| crystal | space group | case | theory | remark | result | measured |
|---|---|---|---|---|---|---|
| trigonal CaHfN3Zr | P3m1, #156 | - | r2SCAN meta-GGA | - | volume 12.7 Å³ per atom | - |
| CdZn3BiSb7 | P21 | - | r2SCAN+rVV10 | - | density ρ 5.88 g/cm3; formation energy with respect to competing phases 44 meV atom⁻¹; atomisation energy per atom 2.39 eV per atom | - |
| Ba3SrSc2Ta2O12 | P21/m | - | r2SCAN meta-GGA | without LO-TO splitting | highest-frequency Γ mode without LO–TO splitting 835 cm^-1 | - |
| orthorhombic Al4NaO27Re4W3(100) | Pmc2_1, #26 | - | r2SCAN meta-GGA | - | γ_surf 1.01 J/m2 | - |
| hexagonal Au3In2Tb | P6_3/mmc, #194 | - | r2SCAN, for the best-conducting or the mean polarisation | above a zero of ε1 at 0.80 eV that is too damped to count | lowest plasmon energy (best-conducting or mean polarization) 11.67 eV | - |
| orthorhombic B4MoTi(102) | Immm, #71 | - | r2SCAN meta-GGA | - | γ_surf 2.20 J/m2 | - |
| B1 niobium(IV) carbide | - | spin-orbit: if heavy | isotropic Eliashberg theory in r2SCAN | - | superconducting critical temperature T_c (isotropic Migdal–Eliashberg, r2SCAN, with any spin–orbit coupling correction) 16.3 K | - |
| wurtzite aluminium antimonide | - | - | r2SCAN+rVV10 | - | rigidity modulus 31 GPa; Young's modulus 80 GPa | AlSb (zincblende, F-43m): shear modulus = 31.1 GPa (isotropic polycrystal average), Young's modulus = 79.4 GPa (isotropic polycrystal average) |
| tetragonal B2CPmPt2 | P4/mmm, #123 | - | anisotropic Eliashberg theory in r2SCAN | - | Tc within anisotropic Migdal-Eliashberg theory at the r2SCAN level 14.0 K | - |
| trigonal AsInSe2Zn2 | P3m1, #156 | - | r2SCAN+rVV10 | - | rigidity modulus 28 GPa; Young's modulus 73 GPa | - |
| tetragonal Al4Cu | I4/m, #87 | spin-orbit: if heavy | phonons alone in r2SCAN, at 300 K | - | intrinsic (phonon-limited) resistivity ρ at 300 K 4.58 μΩ-cm; electronic mean free path ℓ at T = 300 K from r²SCAN, with any spin–orbit coupling correction included 15.9 nm | - |
| monoclinic Hg5O14S4 | C2, #5 | - | G₀W₀@r2SCAN, before the exciton | - | computed E_g (G0W0, no excitonic correction) 4.50 eV | - |
| monoclinic HgPt2S2Se2 | P2/m, #10 | carriers: electrons | HSE06 hybrid DFT | - | m_e* (HSE06, lightest direction) 0.30 m₀; HSE06 conduction-band effective mass in the heavy-mass direction 2.26 m₀; assured DOS mass m_d* for electrons from HSE06 0.78 m₀; electron complexity factor (HSE06) 7.5; assured n-type complexity factor calculated with the HSE06 hybrid functional 1.5; minimum vertical separation between the two lowest conduction bands near the CBM (HSE06) 0.46 eV | - |
| hexagonal As2O7Si | P6_3/m, #176 | - | HSE06 hybrid DFT | - | ΔE_f -1.62 eV per atom | - |
| trigonal BiTe2 | P-3m1, #164 | - | G₀W₀@r2SCAN | - | τ_e at 2 eV (G₀W₀) 11.6 fs; G₀W₀ IMFP for 2 eV electrons 12.1 nm; G₀W₀ IMFP for 5 eV electrons 2.8 nm; inelastic lifetime τ of 2 eV holes in the G0W0 approximation 4.2 fs; inelastic scattering length of holes at 2 eV in the G0W0 approximation 4.8 nm | - |
| triclinic Al2Ge4O11 | P-1, #2 | - | HSE06 hybrid DFT | - | computed band gap 4.24 eV | - |
| O3-NaCoO2 | R-3m | (10-11) surface, no spin | r2SCAN+U | - | γ_surf 1.67 J/m2 | - |
| ZrSiSe | P4/nmm | spin-orbit: if heavy | phonons alone in r2SCAN, at 300 K | - | phonon-limited electrical resistivity at 300 K (r2SCAN, including any spin-orbit correction) 20.27 μΩ-cm; electronic mean free path ℓ at T = 300 K from r²SCAN, with any spin–orbit coupling correction included 37.2 nm | - |
| triclinic O16Sr2Te7 | P1, #1 | - | r2SCAN meta-GGA | - | volume 17.2 Å³ per atom | - |
| Mo2O5Cl2 | Cmc21 | - | r2SCAN with independent particles and HSE06's gap, at long wavelengths | - | long-wavelength birefringence in the independent-particle approximation 0.322; static refractive index in the independent-particle approximation 2.20 | - |
| monoclinic Ba2C4N2Sr | P2_1/c, #14 | temperature: 900, bands: hse06, carriers: electrons, doping: 19 | strained cells' stresses (r2SCAN) | - | longitudinal (P-wave) modulus fed into AMSET 92 GPa | - |
| V4P3N | P63/mmc | - | r2SCAN meta-GGA | - | rigidity modulus 134 GPa; Young's modulus 321 GPa | - |
| Cs2HgGe | Cmcm | (311) surface | r2SCAN meta-GGA | may be polar | γ_surf 0.32 J/m2 | - |
| orthorhombic CdGaSSb | Pmn2_1, #31 | temperature: 900, bands: hse06, carriers: electrons, doping: 19 | phonons at Γ and the response to a field (r2SCAN) | - | ε_s (AMSET input) 12.2; effective PO phonon energy ħω_PO 31 meV | - |